Simulation summary

NaCa3PtO6 in R-3c
functional: r2SCAN meta-GGA
electrons per atom (filled shells, Pt 5d): 7.4
band centre from the Fermi level (filled shells, Pt 5d): -4.57 eV
electrons per atom (filled shells, O 2p): 5.2
band centre from the Fermi level (filled shells, O 2p): -2.53 eV

Sr2Co2O5 in Cm, no. 8
functional: r2SCAN+U
bulk modulus: 78 GPa

Cs2Tl2MnCl6 in C2/m, no. 12
functional: r2SCAN+U+rVV10
nearest neighbours (Mn–Cl): 2.57 Å
nearest neighbours (Tl–Cl): 3.01 Å
nearest neighbours (Cs–Cl): 3.38 Å

Ba2Ca2Sb2S in I4/mmm, no. 139
functional: r2SCAN+rVV10
field gradient Vzz (S): 1.74 ×10²¹ V/m²
field gradient's asymmetry (S): 0.00
quadrupole coupling size (S): 2.93 MHz
highest NQR line (S): 1.46 MHz